When potassium metatitanate (221) [Cmcm] is calculated with DFT (r2SCAN), the surface energy γ is 0.57 J/m2.
Measurements on SiO2 (phase not stated) find a mean surface energy of 0.307 J/m² (silica). We ran r2SCAN+rVV10 on silica (11-2) [C2/m] (remark: may be polar) and found that its surface energy γ is 1.34 J/m2.
When the (211) surface of LiRh2Si2 [P4/mbm] is calculated with DFT (r2SCAN), the surface energy γ is 1.37 J/m2.
When Ga1 O4 Sr2 (105) [I4/mmm] is calculated with DFT (r2SCAN), the surface energy γ is 0.70 J/m2.
We ran DFT (r2SCAN) on the (-111) surface of Cd15Be8NbO24 [P1] and found that its surface energy γ is 0.75 J/m2.
When Al1 La3 O6 (110) [Cmc21] is calculated with r2SCAN+rVV10, the surface energy γ is 1.06 J/m2.
When 2H-tantalum diselenide (0001) is calculated with optB86b-vdW, the surface energy γ is 0.21 J/m2.
We ran DFT (r2SCAN) on N1 Zr3 (10-10) [P63/mmc] and found that its surface energy γ is 1.78 J/m2.